{"compound": "ZrMnZn₄", "space_group": "F4̄3m", "method": "PBEsol+DMFT", "computed E_gap [eV]": 0.00}
{"compound": "In₇AlP₇As", "space_group": "Pm", "system": "neutral In-site vacancy (site 4 of 7), 32 atoms/cell", "method": "r2SCAN", "remark": "doubtful: the moment doesn't fit the electron count, so bands are partly filled on this k-mesh", "total magnetic moment per cell [μ_B]": 1.554, "maximum local spin moment [μ_B]": 0.350}
{"compound": "Heusler ScAu₂Al", "system": "Cd-on-Al substitution, 1-in-8 replacement", "method": "PET-OMAD-S (machine-learned potential)", "substitution energy [eV]": 0.28}
{"compound": "Ta₂Mo₂Se₇Te", "space_group": "Pm", "system": "neutral Mo on the Ta site (next to 4 Se and 2 Te), 24 atoms per supercell, pure elements as reference", "method": "HSE06+D3(BJ)", "remark": "doubtful: it includes the strain energy of another functional's geometry", "formation enthalpy [eV]": 0.51}